Simulation summary

Crystal	Space group	Case	Theory	Result	observed
Hf$_4$MoIr$_3$	I4/mmm	-	PBEsol+DMFT	largest long-lived d-shell local moment in the paramagnetic state 0.000 μB; instantaneous d-shell moment (maximum over sites) 1.624 μB; effective mass enhancement 1.009	-
Sb$_7$O$_5$F$_{11}$	C2	at 2.5 GPa	PBEsol	maximum distance from O to its first-shell neighbors 2.225 Å; volumetric strain -6.294 %	-
ZnGeAs$_2$ (zinc germanium arsenide)	Pmm2	-	r²SCAN	ρ$_{calc}$ 5.302 g/cm3; average nearest-neighbor distance 2.435 Å	ZnGeAs2 (I-42d): density = 5.29 g/cm³ (298 K, pycnometry)
Sb5Te2	I4/mmm	-	LDA	volume per atom 26.9 A^3/atom	-
BaAt2	P-3m1	-	r2SCAN+D3(BJ)	calculated smallest valence-to-conduction band gap at the same k-point 3.540 eV	-
hafnon (hafnium silicate)	-	-	DD-PBE0	calculated band gap 8.03 eV	HfSiO4 (amorphous): band gap = 6.0 eV
FeB (iron monoboride)	Pnma	no spin	BLYP	density of electronic states g(E) within roughly 0.2 eV on either side of the Fermi level 1.218 states/eV per atom	-
LaRuSi2	Cmcm	-	PET-OMat-S (machine-learned potential)	softest optical mode frequency at q = 0 (negative if unstable) -150.0 1/cm	-